SCAN+rVV10 run on AlCu3Ni2O6 (space group #12) (remark: doubtful: it includes the strain energy of another functional's geometry) finished: mixing energy relative to CuNiO2 and CuAlO2 in the R-3m structure = -1.360 meV/atom